## MnSi(BO3)2 [R-3]
r2SCAN+U results
elastic modulus c15: -7.2 GPa

## GeSi [P21]
DFT (r2SCAN) results
elastic modulus c11: 148 GPa
elastic modulus c12: 52.5 GPa
elastic modulus c13: 52.6 GPa
elastic modulus c22: 148 GPa
elastic modulus c23: 52.5 GPa
elastic modulus c33: 148 GPa